First-principles data

* Au2Ga2Pb [#194]: DFT (PBEsol) incompressibility 80 GPa
* CeLuK2F8 [P4/mmm]: SevenNet-0 (machine-learned potential) incompressibility 52 GPa